rutile TiO2 with 2 Al for Ti and 2 interstitial Li in 8 formula units, lowest arrangement found, stress-free, space group C2, the ideal rutile cell's axes a ≤ b, single domain at 0 K and fixed strain by DFT (LDA) (remark: the same calculation in r2SCAN+rVV10 missed its lab check; undoped rutile TiO2 comes out much too soft) -> large-signal permittivity along c over ±1 MV/cm 60.7, induced dipole moment per unit volume at 1 MV/cm along +c or −c, whichever is dielectrically stiffer 5.19 μC/cm², energy-storage density W at E = 1 MV/cm (E ∥ c, stiffer polarity) 2.56 J/cm³, field-induced polarization at 1 MV/cm along c (softer field polarity) 5.38 μC/cm², capacitive energy density at a c-axis field of 1 MV/cm (dielectrically softer polarity) 2.69 J/cm³
(Y, F) co-substituted perovskite SrHfO3 (1 Y on Hf sites and 1 F on O sites per 8 formula units), 0 K clamped monodomain response, lowest-energy atomic arrangement found, zero-stress geometry in P1, axes a_pc ≤ b_pc ≤ c_pc by DFT (PBEsol) (remark: not checked against measurements) -> ΔD/(ε_0 ΔE) along a between E = ±1 MV/cm 32.4, polarization change ΔP along a under 1 MV/cm applied in the dielectrically stiffer sense 2.77 μC/cm², energy storage density at 1 MV/cm along the a axis, in the stiffer sense 1.38 J/cm³, a-axis polarisation induced by a field of 1 MV/cm in the more polarisable sense 2.78 μC/cm², energy stored per unit volume at 1 MV/cm along a, in the more easily polarised sense 1.39 J/cm³
rutile TiO2 with 1 Be for Ti and 2 Sb for Ti in 8 formula units, lowest arrangement found, stress-free, space group P1, the ideal rutile cell's axes a ≤ b, single domain at 0 K and fixed strain by DFT (LDA) (remark: the same calculation in r2SCAN+rVV10 missed its lab check; the rutile cell is partly reconstructed; the cell is polar, so this may be a frozen ferroelectric's response; undoped rutile TiO2 comes out much too soft) -> relative permittivity ε_r in the b direction from the D–E chord between ±1 MV/cm 37.1, change in b-axis polarization from 0 to 1 MV/cm, for the stiffer sign of the field 3.13 μC/cm², stored energy density at 1 MV/cm along the b axis for the stiffer field polarity 1.54 J/cm³, electric-field-induced polarisation under 1 MV/cm in the more polarisable sense of the b axis 3.27 μC/cm², energy stored per unit volume in a 1 MV/cm field along the softer of the ±b directions 1.64 J/cm³
nitrogen- and fluorine-doped TiO2 anatase (1 N and 1 F in place of oxygen in 16 formula units), lowest arrangement found, stress-free, space group Pmm2, the ideal anatase cell's axes a ≤ b, single domain at 0 K and fixed strain by DFT (PBEsol) (remark: the same calculation in r2SCAN+rVV10 missed its lab check) -> relative permittivity ε_r in the b direction from the D–E chord between ±1 MV/cm 62.8, induced dipole moment per unit volume along b in a 1 MV/cm field 5.48 μC/cm², volumetric capacitive energy density at 1 MV cm⁻¹ along b 2.72 J/cm³
aluminum- and molybdenum-doped TiO2 anatase (2 Al and 1 Mo in place of titanium in 16 formula units), lowest-energy arrangement identified, zero stress, space group P-4m2, ideal anatase setting with a ≤ b, monodomain, clamped (constant-strain) response at 0 K by DFT (PBEsol) (remark: the same calculation in r2SCAN+rVV10 missed its lab check) -> relative permittivity ε_r in the b direction from the D–E chord between ±1 MV/cm 47.1, induced dipole moment per unit volume along b in a 1 MV/cm field 4.08 μC/cm², volumetric capacitive energy density at 1 MV cm⁻¹ along b 2.04 J/cm³
Sn-doped rutile TiO2 (1 Sn replacing Ti in 8 formula units), (110) film with the in-plane lattice parameters of MoO2, Cm symmetry, ideal rutile axes ordered a ≤ b, one domain, cell shape and volume fixed, 0 K by DFT (LDA) (remark: the same calculation in r2SCAN+rVV10 missed its lab check; the cell is polar, so this may be a frozen ferroelectric's response; undoped rutile TiO2 comes out much too soft) -> out-of-plane dielectric constant between fields of ±1 MV/cm 67.9, through-thickness polarization induced by a 1 MV/cm field 5.92 μC/cm², electrostatic energy density stored at 1 MV/cm along the film normal 2.93 J/cm³
perovskite phase of SrTiO3, (110) film clamped to the lattice of SrVO3, space group Imma, pseudocubic axes a ≤ b, single domain at 0 K and fixed strain by DFT (LDA) (remark: the same calculation in r2SCAN+rVV10 missed its lab check; functionals disagree on whether it's polar; omits the quantum motion that keeps real SrTiO3 non-polar) -> out-of-plane dielectric constant between fields of ±1 MV/cm 200, through-thickness polarization induced by a 1 MV/cm field 17.65 μC/cm², electrostatic energy density stored at 1 MV/cm along the film normal 6.57 J/cm³
rutile TiO2 with 1 Mg for Ti and 1 O vacancy in 8 formula units, lowest arrangement found, (101) film clamped to the lattice of MoO2, space group P1, the ideal rutile cell's axes, single domain at 0 K and fixed strain by DFT (PBEsol) (remark: the same calculation in r2SCAN+rVV10 missed its lab check; for one orientation of the dopants; the cell is polar, so this may be a frozen ferroelectric's response; undoped rutile TiO2 comes out much too soft) -> out-of-plane dielectric constant between fields of ±1 MV/cm 110, electric-field-induced polarisation at 1 MV/cm along the stiffer of the two film-normal directions 7.17 μC/cm², stored energy density at an out-of-plane field of 1 MV/cm in the stiffer direction 3.29 J/cm³
Hf-site co-substituted SrHfO3 perovskite (1 Ga + 1 Nb, 8-f.u. cell), lowest arrangement found, stress-free, space group P-1, pseudocubic axes a ≤ b ≤ c, single domain at 0 K and fixed strain by r²SCAN+rVV10 with PBEsol's Born charges and ε∞ (remark: not checked against measurements) -> large-signal permittivity along c over ±1 MV/cm 34.4, induced polarization ΔP_c (E ∥ c, 1 MV/cm) 2.96 μC/cm², stored energy density at 1 MV/cm along the c axis 1.48 J/cm³
strontium- and tantalum-doped TiO2 anatase (1 Sr and 2 Ta in place of titanium in 8 formula units), lowest-energy config. found, stress = 0, SG P1, ideal anatase axes, a ≤ b, single domain, const. strain, T = 0 K by DFT (PBEsol) (remark: the same calculation in r2SCAN+rVV10 missed its lab check; the field probably drives it into or near another form; the cell is polar, so this may be a frozen ferroelectric's response) -> relative permittivity ε_r in the b direction from the D–E chord between ±1 MV/cm 85.9, change in b-axis polarization from 0 to 1 MV/cm, for the stiffer sign of the field 5.86 μC/cm², stored energy density at 1 MV/cm along the b axis for the stiffer field polarity 3.02 J/cm³, electric-field-induced polarisation under 1 MV/cm in the more polarisable sense of the b axis 9.18 μC/cm², energy stored per unit volume in a 1 MV/cm field along the softer of the ±b directions 5.12 J/cm³
anatase TiO2 with 1 Ti replaced by Si in a supercell of 16 formula units, stress-free, space group P-4m2, the ideal anatase cell's axes a ≤ b, single domain at 0 K and fixed strain by DFT (PBEsol) (remark: the same calculation in r2SCAN+rVV10 missed its lab check) -> relative permittivity ε_r in the b direction from the D–E chord between ±1 MV/cm 53.3, induced dipole moment per unit volume along b in a 1 MV/cm field 4.63 μC/cm², volumetric capacitive energy density at 1 MV cm⁻¹ along b 2.30 J/cm³
(001)-oriented rock-salt MgO/BeO superlattice, 4 and 2 cation planes in turn, stress-free, space group Pmn21, pseudocubic axes a ≤ b, single domain at 0 K and fixed strain by DFT (LDA) (remark: not checked against measurements; the rock-salt cell is probably only metastable; r2SCAN+rVV10 misses the rise in permittivity seen in real (Be,Mg)O films) -> ε_r (E ⊥ layers, between ±1 MV/cm) 11.3, field-induced out-of-plane polarization at 1 MV/cm 0.91 μC/cm², energy-storage density W at E = 1 MV/cm (E ⊥ layers) 0.45 J/cm³
O-site co-substituted CaTiO3 perovskite (1 N + 1 F, 8-f.u. cell), 0 K clamped monodomain response, lowest-energy atomic arrangement found, zero-stress geometry in P1, axes a_pc ≤ b_pc ≤ c_pc by DFT (LDA) (remark: the same calculation in r2SCAN+rVV10 missed its lab check; functionals disagree on how polar it is; r2SCAN+rVV10 overestimates undoped CaTiO3's permittivity) -> relative permittivity ε_r in the b direction from the D–E chord between ±1 MV/cm 104, change in b-axis polarization from 0 to 1 MV/cm, for the stiffer sign of the field 8.98 μC/cm², stored energy density at 1 MV/cm along the b axis for the stiffer field polarity 4.23 J/cm³, electric-field-induced polarisation under 1 MV/cm in the more polarisable sense of the b axis 9.24 μC/cm², energy stored per unit volume in a 1 MV/cm field along the softer of the ±b directions 4.39 J/cm³
rutile-type TiO2, (111) epilayer with 25% of the coherency strain for SnO2, C2/c structure, axes of the rutile prototype with a ≤ b, monodomain at 0 K, mechanically clamped by DFT (LDA) (remark: the same calculation in r2SCAN+rVV10 missed its lab check; its symmetry isn't settled; undoped rutile TiO2 comes out much too soft) -> out-of-plane dielectric constant between fields of ±1 MV/cm 261, through-thickness polarization induced by a 1 MV/cm field 23.00 μC/cm², electrostatic energy density stored at 1 MV/cm along the film normal 9.30 J/cm³
rutile TiO2 with 2 In for Ti and 2 Ta for Ti in 8 formula units, lowest arrangement found, stress-free, space group Ima2, the ideal rutile cell's axes a ≤ b, single domain at 0 K and fixed strain by r²SCAN+rVV10 with PBEsol's Born charges and ε∞ (remark: this method missed its lab check; undoped rutile TiO2 comes out much too soft) -> relative permittivity ε_r in the b direction from the D–E chord between ±1 MV/cm 96.4, induced dipole moment per unit volume along b in a 1 MV/cm field 8.45 μC/cm², volumetric capacitive energy density at 1 MV cm⁻¹ along b 3.99 J/cm³
rutile-type TiO2, (001) film clamped to the lattice of IrO2, space group P42/mnm, the ideal rutile cell's axes a ≤ b, single domain at 0 K and fixed strain by DFT (LDA) (remark: the same calculation in r2SCAN+rVV10 missed its lab check; undoped rutile TiO2 comes out much too soft) -> out-of-plane dielectric constant between fields of ±1 MV/cm 196, through-thickness polarization induced by a 1 MV/cm field 17.30 μC/cm², electrostatic energy density stored at 1 MV/cm along the film normal 8.39 J/cm³
Mg-substituted anatase TiO2 with 1 Mg on the Ti sublattice and 1 vacancy on the O sublattice per 16 f.u., lowest arrangement found, stress-free, space group Pm, the ideal anatase cell's axes a ≤ b, single domain at 0 K and fixed strain by r²SCAN+rVV10 with PBEsol's Born charges and ε∞ (remark: this method missed its lab check; the cell is polar, so this may be a frozen ferroelectric's response) -> relative permittivity ε_r in the b direction from the D–E chord between ±1 MV/cm 53.3, change in b-axis polarization from 0 to 1 MV/cm, for the stiffer sign of the field 4.60 μC/cm², stored energy density at 1 MV/cm along the b axis for the stiffer field polarity 2.26 J/cm³, electric-field-induced polarisation under 1 MV/cm in the more polarisable sense of the b axis 4.66 μC/cm², energy stored per unit volume in a 1 MV/cm field along the softer of the ±b directions 2.31 J/cm³
Al-substituted anatase TiO2 with 2 Al on the Ti sublattice and 1 vacancy on the O sublattice per 8 f.u., lowest-energy arrangement identified, zero stress, space group P-1, ideal anatase setting with a ≤ b, monodomain, clamped (constant-strain) response at 0 K by r²SCAN+rVV10 with PBEsol's Born charges and ε∞ (remark: this method missed its lab check; the anatase cell is partly reconstructed; a lower form of the anatase cell exists) -> relative permittivity ε_r in the b direction from the D–E chord between ±1 MV/cm 21.2, induced dipole moment per unit volume along b in a 1 MV/cm field 1.78 μC/cm², volumetric capacitive energy density at 1 MV cm⁻¹ along b 0.89 J/cm³
rutile-structured TiO2 with Ti-site co-substitution of 1 Al and 1 Ta per 8-f.u. supercell, lowest-energy configuration found, (110) film coherently strained to IrO2, space group Cm, ideal rutile axes with a ≤ b, single domain at 0 K and constant strain by r²SCAN+rVV10 with PBEsol's Born charges and ε∞ (remark: this method missed its lab check; for one orientation of the dopants; seems to include a switch that may be irreversible; the cell is polar, so this may be a frozen ferroelectric's response; undoped rutile TiO2 comes out much too soft) -> out-of-plane dielectric constant between fields of ±1 MV/cm 187, electric-field-induced polarisation at 1 MV/cm along the stiffer of the two film-normal directions 7.76 μC/cm², stored energy density at an out-of-plane field of 1 MV/cm in the stiffer direction 3.86 J/cm³
anatase TiO2 with 2 Lu for Ti and 1 O vacancy in 8 formula units, lowest arrangement found, stress-free, space group P1, the ideal anatase cell's axes a ≤ b, single domain at 0 K and fixed strain by DFT (PBEsol) (remark: the same calculation in r2SCAN+rVV10 missed its lab check; the anatase cell is probably only metastable; the anatase cell is partly reconstructed) -> relative permittivity ε_r in the b direction from the D–E chord between ±1 MV/cm 23.4, change in b-axis polarization from 0 to 1 MV/cm, for the stiffer sign of the field 1.93 μC/cm², stored energy density at 1 MV/cm along the b axis for the stiffer field polarity 0.96 J/cm³, electric-field-induced polarisation under 1 MV/cm in the more polarisable sense of the b axis 2.04 μC/cm², energy stored per unit volume in a 1 MV/cm field along the softer of the ±b directions 1.03 J/cm³
Sr-substituted anatase TiO2 with 1 Sr on the Ti sublattice and 1 vacancy on the O sublattice per 12 f.u., lowest-energy config. found, stress = 0, SG P1, ideal anatase axes, a ≤ b, single domain, const. strain, T = 0 K by DFT (LDA) (remark: the same calculation in r2SCAN+rVV10 missed its lab check; the anatase cell is partly reconstructed) -> relative permittivity ε_r in the b direction from the D–E chord between ±1 MV/cm 38.0, change in b-axis polarization from 0 to 1 MV/cm, for the stiffer sign of the field 3.26 μC/cm², stored energy density at 1 MV/cm along the b axis for the stiffer field polarity 1.61 J/cm³, electric-field-induced polarisation under 1 MV/cm in the more polarisable sense of the b axis 3.29 μC/cm², energy stored per unit volume in a 1 MV/cm field along the softer of the ±b directions 1.64 J/cm³
Ti-site co-substituted SrTiO3 perovskite (1 Y + 1 Nb, 8-f.u. cell), 0 K clamped monodomain response, lowest-energy atomic arrangement found, zero-stress geometry in P1, axes a_pc ≤ b_pc ≤ c_pc by r²SCAN+rVV10 with PBEsol's Born charges and ε∞ (remark: this method missed its lab check; the field probably drives it into or near another form; the cell is polar, so this may be a frozen ferroelectric's response; omits the quantum motion that keeps real SrTiO3 non-polar) -> relative permittivity ε_r in the b direction from the D–E chord between ±1 MV/cm 150, change in b-axis polarization from 0 to 1 MV/cm, for the stiffer sign of the field 4.52 μC/cm², stored energy density at 1 MV/cm along the b axis for the stiffer field polarity 2.10 J/cm³, electric-field-induced polarisation under 1 MV/cm in the more polarisable sense of the b axis 21.91 μC/cm², energy stored per unit volume in a 1 MV/cm field along the softer of the ±b directions 12.44 J/cm³
MgO:Be (rock salt, 1 Be_Mg in 16 f.u.), (001) film at +2% biaxial strain, space group Cm, pseudocubic axes a ≤ b, single domain at 0 K and fixed strain by r²SCAN+rVV10 with PBEsol's Born charges and ε∞ (remark: not checked against measurements; r2SCAN+rVV10 misses the rise in permittivity seen in real (Be,Mg)O films) -> out-of-plane dielectric constant between fields of ±1 MV/cm 8.56, electric-field-induced polarisation at 1 MV/cm along the stiffer of the two film-normal directions 0.67 μC/cm², stored energy density at an out-of-plane field of 1 MV/cm in the stiffer direction 0.33 J/cm³
rutile TiO2 with 1 N for O and 1 F for O in 8 formula units, lowest arrangement found, stress-free, space group Cm, the ideal rutile cell's axes a ≤ b, single domain at 0 K and fixed strain by DFT (PBEsol) (remark: the same calculation in r2SCAN+rVV10 missed its lab check; the cell is polar, so this may be a frozen ferroelectric's response; undoped rutile TiO2 comes out much too soft) -> large-signal permittivity along c over ±1 MV/cm 180, induced dipole moment per unit volume at 1 MV/cm along +c or −c, whichever is dielectrically stiffer 15.81 μC/cm², energy-storage density W at E = 1 MV/cm (E ∥ c, stiffer polarity) 6.85 J/cm³, field-induced polarization at 1 MV/cm along c (softer field polarity) 15.88 μC/cm², capacitive energy density at a c-axis field of 1 MV/cm (dielectrically softer polarity) 6.99 J/cm³